First-principles data

Calculations on ordered RbSbS0.5TeSe0.5 in P1, No. 1 with r²SCAN yield a mean distance from Te to its 2 nearest neighbours of 2.969 Å.

Calculations on NbTeS4 in C2/m with r2SCAN+D3(BJ) (remark: doubtful: two programs disagree under rVV10) yield a mean distance from Te to its 2 nearest neighbours of 2.628 Å.

Calculations on Al2TeS2 in Cc, No. 9 with r²SCAN yield a mean distance from Te to its 2 nearest neighbours of 2.523 Å and a mean distance from S to its 2 nearest neighbours of 2.312 Å.